Simulation summary

With r²SCAN, we obtain for Cs$_{5}$Ge$_{3}$ [P1, No. 1] (remark: the magnetic order is undecided) a net magnetic moment μ of 0.06 μB per atom.
Calculations on the (011) surface of Zn2PtO4 [P21/m] with r²SCAN (remark: may be polar) yield a surface formation energy of 1.51 J/m^2.
Calculations on ZrSr$_{2}$Ge$_{4}$O$_{12}$ [P4/nbm, No. 125] with HSE06 yield a calculated band gap of 4.93 eV.
Calculations on a (4$\bar{3}$$\bar{1}$1)-oriented Ru$_{3}$Ti$_{4}$ surface [R$\bar{3}$, No. 148] with r²SCAN yield a surface formation energy of 2.68 J/m^2.